Simulation summary

Ba2CaNbO6 [No. 225] | r2SCAN | cell volume per atom: 15.4 Å³ per atom
Ag8Si [No. 139] | r2SCAN | mean net atomic charge of Ag from Bader analysis: 0.00 e | mean net atomic charge of Si from Bader analysis: 0.03 e
CsTcF8 [No. 129] | r2SCAN | conduction-band effective mass: 12.00 m_0
SrBiMnSbO6 [No. 7] | HSE06 | theoretical band gap: 3.71 eV
Y2Ni4RuGa3 [P-4m2] | r2SCAN | net magnetization: 0.00 μB/atom
LaSnS3 [Pnma] | r2SCAN | Re ε_r at 633 nm wavelength: 9.6 | imaginary relative permittivity (2nk) at 633 nm: 5.3
La5Ge2P2 [No. 64] | r2SCAN+rVV10 | L*: 68 | CIELAB red-green coordinate a*: 2 | CIELAB yellow-blue coordinate b*: -2 | metric chroma C*_ab: 3
Ba2RhZrO6 [No. 225] | r2SCAN | nearest-neighbour Rh–O distance: 2.01 angstrom | nearest-neighbour Zr–O distance: 2.09 angstrom | nearest-neighbour Ba–O distance: 2.89 angstrom
Sr2Pt6BP [No. 166] | r2SCAN | ⟨V_Bader⟩(Sr): 16.8 Å3 | ⟨V_Bader⟩(Pt): 20.8 Å3 | ⟨V_Bader⟩(B): 6.0 Å3 | ⟨V_Bader⟩(P): 14.2 Å3
CuMg14ZnO16 [No. 123] | r2SCAN | K/μ: 1.39 | longitudinal acoustic velocity: 9.06 km s⁻¹ | shear-wave speed c_s: 5.49 km s⁻¹ | mean acoustic wave velocity: 6.07 km s⁻¹ | θ_D: 858 K | minimum phonon thermal conductivity: 2.5 W/m·K
MgRuSb [No. 129] | r2SCAN | worst-axis resistivity scaling figure of merit ρ_0 × λ: 28.2 ×10⁻¹⁶ Ω m²
CuNi2(PO4)2 [No. 2] | r2SCAN+U | rate of change of the band gap with pressure: 8.8 meV/GPa | theoretical ∂E_g/∂(ln V): -0.90 eV | theoretical V(∂E_g^dir/∂V): -1.31 eV | d ln μ/d ln V of the magnetic moment μ: 0.04 | bulk modulus: 102 GPa
BaMnPF [No. 129] | GW (G0W0 from r2SCAN) | theoretical E_g (direct): 1.80 eV | theoretical E_g (with SOC): 1.79 eV | quasiparticle residue at the top of the valence band: 0.72 | QP renormalization factor Z_CBM: 0.76
KNa2CuH4 [I-4] | r2SCAN with spin–orbit coupling | spin-orbit-induced spin splitting in the valence band: 2 meV | conduction band spin-splitting energy: 0.00 meV
Ca5Zn2Sn [No. 140] | r2SCAN (remark: metallic, and in good metals electrons carry most of the heat) | K/μ: 1.90 | longitudinal acoustic velocity: 4.22 km s⁻¹ | shear-wave speed c_s: 2.34 km s⁻¹ | mean acoustic wave velocity: 2.61 km s⁻¹ | θ_D: 251 K | minimum phonon thermal conductivity: 0.51 W/m·K
Sr2Pt4Sn3Bi [No. 115] | r2SCAN | DOS(E_F): 0.45 per eV per atom
Y3Mg2AgAu2In [No. 38] | r2SCAN | bandwidth of hyperbolic dispersion: 0.00 eV | mean imaginary part of the interband dielectric function from 800 to 2500 nm: 31
UNpN2 [No. 166] | r2SCAN | enthalpy of formation: -1.55 eV atom⁻¹
TeOF2 [No. 52] | r2SCAN+rVV10 | effective hole mass parallel to a: 1.6 m_0 | hole effective mass along [001]: 2.5 m_0 | hole effective mass along the b axis: 2.9 m_0
C16H19NO [No. 2] | r2SCAN with spin–orbit coupling | E_g (r2SCAN+SOC): 2.80 eV
Ti5Zn6In [Immm] | r2SCAN | principal EFG component V_zz at the In site: 11.2 ×10²¹ V/m² | EFG asymmetry (In): 0.62 | size of the In NMR quadrupolar coupling C_Q: 209 MHz | highest zero-field quadrupole resonance frequency of the In nuclei: 33.7 MHz
RbMgInP2 [No. 12] | r2SCAN+rVV10 | enthalpy of formation: -0.61 eV atom⁻¹
Ba3SrCa2Te6 [No. 12] | r2SCAN+rVV10 | hole mass m_h at 23 degrees from [10−1]: 0.54 m_0 | hole effective mass along the b axis: 0.69 m_0 | hole mass m_h at 18 degrees from [101]: 0.70 m_0
Cs2SiH4F2 [No. 12] | r2SCAN | energy above the convex hull: 37 meV atom⁻¹ | cohesive energy E_c: 3.20 eV atom⁻¹ | ρ_calc: 3.71 g/cm³
Na2BeO2 (sodium beryllate) [No. 14] | r2SCAN | enthalpy of formation: -2.08 eV atom⁻¹
SrHg4F10 [No. 87] | r2SCAN with spin–orbit coupling | spin-orbit-induced spin splitting in the valence band: 0.00 meV | valence-band spin-splitting strength α_v: 0.00 eV Å | conduction band spin-splitting energy: 0.00 meV | coefficient α of the linear-in-k spin splitting in the conduction band: 0.00 eV Å
C32H18F4 [P-1] | r2SCAN+rVV10 | electron m* at 12° relative to the a axis: 4.2 m_0 | conduction-band effective mass 18° off the ac-plane normal: 7.7 m_0
AuScSnSe3 [No. 62] | r2SCAN+rVV10 | energy above the convex hull: 116 meV atom⁻¹ | cohesive energy E_c: 4.16 eV atom⁻¹ | ρ_calc: 6.72 g/cm³ | formation energy E_f calculated with spin–orbit coupling (SOC): -0.888 eV atom⁻¹
Ca6As3O [No. 36] | r2SCAN+rVV10 | cell volume per atom: 27.1 Å³ per atom
Sr2Cu3Si [No. 25] | r2SCAN | worst-axis resistivity scaling figure of merit ρ_0 × λ: 30.2 ×10⁻¹⁶ Ω m²
CrAlB [Cmcm] | r2SCAN | cell volume per atom: 10.1 Å³ per atom
AgV2(P2O7)2 [No. 2] | r2SCAN+U | energy above the convex hull: 0.0 meV atom⁻¹ | ρ_calc: 3.61 g/cm³